AlB2N3 (Cm) | r2SCAN+rVV10 | minimum first-shell coordination distance d_min of B 1.474 Å | d_max from B to its first coordination shell 1.483 Å